According to r²SCAN+rVV10, Ca₃Ag₂Zn₂Sb₄ [P3̄m1, No. 164] has a shear elastic modulus of 25.7 GPa, an E-modulus of 66.4 GPa, a Poisson's ratio ν of 0.29, a crystal density of 5.66 g/cm3, a hydrostatic bulk modulus of 49.5 GPa and a universal elastic anisotropy index of 0.48.
At the r2SCAN level, Sr₂SnSi₂ [Cmmm, No. 65] shows a shear elastic modulus of 31.9 GPa, an E-modulus of 78.1 GPa, a Poisson's ratio ν of 0.22, a crystal density of 4.30 g/cm3, a hydrostatic bulk modulus of 46.5 GPa and a universal elastic anisotropy index of 0.30.
According to r2SCAN, Ho₂CuB₄O₁₀ [P2₁/c, No. 14] has a shear elastic modulus of 119 GPa, an E-modulus of 301 GPa, a Poisson's ratio ν of 0.26, a crystal density of 6.49 g/cm3, a hydrostatic bulk modulus of 206 GPa and a universal elastic anisotropy index of 0.08.
At the r2SCAN level, TbRh₂Ge₂ [I4/mmm, No. 139] shows a shear elastic modulus of 72.4 GPa, an E-modulus of 187 GPa, a Poisson's ratio ν of 0.29, a crystal density of 9.73 g/cm3, a hydrostatic bulk modulus of 146 GPa and a universal elastic anisotropy index of 0.19.
According to r2SCAN, Sc₃Ir₇Si₄ [C2/m, No. 12] has a shear elastic modulus of 101 GPa, an E-modulus of 263 GPa, a Poisson's ratio ν of 0.31, a crystal density of 12.4 g/cm3, a hydrostatic bulk modulus of 225 GPa and a universal elastic anisotropy index of 0.27.
According to r²SCAN+U, FeV3O8 [P-1] has a shear elastic modulus of 63.4 GPa, an E-modulus of 168 GPa, a Poisson's ratio ν of 0.33, a crystal density of 4.05 g/cm3, a hydrostatic bulk modulus of 162 GPa and a universal elastic anisotropy index of 0.28.
According to r2SCAN, Ta₃V₃Pt₂ [R32, No. 155] has a shear elastic modulus of 110 GPa, an E-modulus of 284 GPa, a Poisson's ratio ν of 0.29, a crystal density of 14.4 g/cm3, a hydrostatic bulk modulus of 224 GPa and a universal elastic anisotropy index of 0.38.
According to r2SCAN, NbW₂ [Fmmm, No. 69] has a shear elastic modulus of 113 GPa, an E-modulus of 296 GPa, a Poisson's ratio ν of 0.32, a crystal density of 15.5 g/cm3, a hydrostatic bulk modulus of 267 GPa and a universal elastic anisotropy index of 0.18.